First-principles data

Within DFT (r2SCAN), Hf2SiGeO8 in I-4m2 is found to have a formation energy from the elements of -3.20 eV per atom.
Within G0W0+BSE, K2TeBrCl5 in I4mm (+2.4% uniaxial strain along [100]) is found to have an index of refraction at 589 nm (excitons included) of 1.986.
iridium platinum silver oxide (IrPt<sub>2</sub>AgO<sub>6</sub>) in R3 was studied in DFT (r2SCAN), where its formation energy from the elements equals -0.40 eV per atom.
Within DFT-LDA, the Pd-In compound Pd<sub>3</sub>In in Pm-3m (+2.4% isotropic strain within the (110) plane) is found to have a D(E) averaged from about 0.2 eV below to about 0.2 eV above E<sub>F</sub> of 0.772 states/eV per atom, an average electron speed at the Fermi level of 3.663 10⁵ m/s, a strain energy of 13.95 meV/atom and a direction-averaged in-plane stress σ<sub>ip</sub> (positive for tension) of 6.154 GPa.
AsS<sub>2</sub> in P6<sub>3</sub>/mmc was studied in HSE06+D3(BJ), where its D(E) averaged from about 0.2 eV below to about 0.2 eV above E<sub>F</sub> equals 0.448 states/eV per atom.
indium gallium nitride (In<sub>2</sub>Ga<sub>5</sub>N<sub>7</sub>) in R3m was studied in DFT (PBEsol) (remark: doubtful: the gap is so narrow that the bands may be inverted), where its hole effective mass (harmonic mean over directions) equals 0.258 mₑ.
the Fe-Rh-Zn-In compound FeRh<sub>4</sub>ZnIn<sub>2</sub> in P4/mmm was studied in DFT (PBEsol), where its elastic stiffness c44 equals 95.76 GPa, its Poisson's ratio (Hill) equals 0.330, its v<sub>L</sub> (polycrystal) equals 5.200 km s⁻¹, its shear sound speed (polycrystalline) equals 2.619 km s⁻¹ and its elastic-constant Debye temperature T<sub>D</sub> equals 357.2 K.
Sr2Ta2O7 in Cmc21 (+3% biaxial strain in the (001) plane) was studied in DFT (PBEsol), where its strain energy equals 20.79 meV/atom and its direction-averaged in-plane stress σ<sub>ip</sub> (positive for tension) equals 7.976 GPa.
rubidium iron iodide (RbFeI<sub>3</sub>) in P6<sub>3</sub>/mmc (AFM ↑↑↓↓) was studied in MS1, where its magnetization M equals 0.00 μ_B/atom.
palladium indium tin antimonide (Pd<sub>3</sub>InSn<sub>2</sub>Sb<sub>6</sub>) in R-3 was studied in PBEsol+DMFT, where its largest long-lived d-shell local moment in the paramagnetic state equals 0.015 μ_B, its maximum short-time (τ = 0) d-shell moment equals 0.747 μ_B and its m*/m<sub>band</sub> equals 1.004.
Within hybrid DFT (HSE06), magnesium ruthenium hydride (Mg<sub>2</sub>RuH<sub>6</sub>) in Fm-3m (under uniaxial strain of +2% in the [111] direction) is found to have a calculated minimum direct band gap of 4.539 eV, a strain energy of 1.193 meV/atom and a uniaxial tensile stress (negative in compression) of 2.628 GPa.
Within MEAM (force field), FeCoMn in Pnma (-1% uniaxial strain along [010]) is found to have a cell volume per atom of 11.6 Å³/atom.
high quartz (SiO<sub>2</sub>) (under uniaxial strain of -0.8% in the [0001] direction) was studied in DFT-LDA, where its calculated VBM–CBM gap equals 5.45 eV. Experiment gives unstrained SiO2 (quartz, P3121) a band gap of 9.0 eV (approximate).
Within DFT (PBEsol), Zr<sub>3</sub>SiP in Cmcm is found to have a formation energy from the elements of -1.02 eV per atom.
Within LAK, TiCu2Al in P63/mmc is found to have a D(E) averaged from about 0.2 eV below to about 0.2 eV above E<sub>F</sub> of 0.384 states/eV per atom.
Within TASK, lead cadmium tin sulfide (Pb<sub>2</sub>CdSnS<sub>4</sub>) in Pmm2 is found to have a calculated minimum direct band gap of 0.573 eV.